Calculated properties

Within DFT-r2SCAN, BaDyAgSe3 (Cmcm, no. 63) is found to have a formation energy of -1.81 eV per atom.
HfRuIrIn (F-43m, no. 216) was studied in DFT-PBEsol, where its formation energy equals -0.58 eV per atom.
Rb6Mg5Br2Cl14 (I4mm) was studied in r2SCAN+rVV10, where its formation energy equals -2.23 eV per atom.
LiMg2AlV4O8 (I-42d, no. 122) was studied in r2SCAN+U, where its formation energy equals -2.57 eV per atom.
Within DFT-r2SCAN, Er3O4I (P4/mmm, no. 123) is found to have a formation energy of -3.48 eV per atom.
Within DFT-r2SCAN, Ba3Y2Zr2Si16N28 (Cm, no. 8) is found to have a formation energy of -1.41 eV per atom.
Within r2SCAN+rVV10, CsHgCl3 (P3_2, no. 145) is found to have a formation energy of -1.50 eV per atom.
Within r2SCAN+rVV10, Cu3PTe4 (I-42m, no. 121) is found to have a formation energy of -0.02 eV per atom.
TaNi5Te2 (I4/mmm, no. 139) was studied in r2SCAN+D4, where its formation energy equals -0.26 eV per atom.
Within DFT-r2SCAN, lanthanum monogermanide (Cmcm, no. 63) is found to have a formation energy of -0.93 eV per atom.
pyrite-type magnesium ditelluride was studied in HSEsol, where its formation energy equals -0.72 eV per atom.
Within DFT-r2SCAN, HfTa2N3 (P3_112, no. 151) is found to have a formation energy of -1.28 eV per atom.
MgZn3Ga2Sb2N8 (P1, no. 1) was studied in r2SCAN+rVV10, where its formation energy equals -0.32 eV per atom.
Within r2SCAN+rVV10, KCuSnSe3 (C2/c) is found to have a formation energy of -0.70 eV per atom.
Within DFT-r2SCAN, Zr2SiAs (P6_3/mmc, no. 194) is found to have a formation energy of -0.98 eV per atom.
Within r2SCAN+rVV10, Ba2CeN2 (C2/m, no. 12) is found to have a formation energy of -1.05 eV per atom.